Calculated properties

hexagonal gallium mononitride (space group P-6m2); DFT-LDA (remark: doubtful: it includes the strain energy of another functional's geometry); energy relative to wurtzite: 950.6 meV atom⁻¹
AlN (space group P63/mmc); DFT-LDA (remark: doubtful: it includes the strain energy of another functional's geometry); energy relative to wurtzite: 265.3 meV atom⁻¹
rock-salt ZnO (space group Fm-3m); MACE-MPA-0 (machine-learned potential); energy relative to wurtzite: 137.9 meV atom⁻¹
hexagonal cadmium monosulfide (space group P-6m2); optB88-vdW; energy relative to wurtzite: 284.4 meV atom⁻¹